DFT results

Formula, Symmetry, System, Theory, Result
Si, Fd3̄m, "interstitial Mn in the core of the full 60° dislocation, Burgers vector 1/2⟨110⟩, line along ⟨110⟩, glide plane (111), core structure: glide set, with a 5/7 ring and its core atoms paired along the line, one defect per 15.4 Å of line", r2SCAN meta-GGA, "distance from Mn to its nearest atom (in the bulk, charge +1) 2.42 Å; Löwdin charge of Mn (in the bulk, charge +1) 0.80 e; Hirshfeld moment of Mn (in the bulk, charge +1) 3.27 μB"
Al, Fm3̄m, "Al-site Mn impurity at the 60° dislocation (b = 1/2⟨110⟩), Burgers vector 1/2⟨110⟩, line along ⟨110⟩, glide plane (111), one defect per 8.5 Å of line", GGA-PBEsol, distance from Mn to its nearest atom (at the core) 2.58 Å; Löwdin charge of Mn (at the core) 0.43 e; Hirshfeld moment of Mn (at the core) 0.73 μB; distance of its best site from the core's centre 2.9 Å; excess Voronoi volume of its best site in the clean core -2.3 %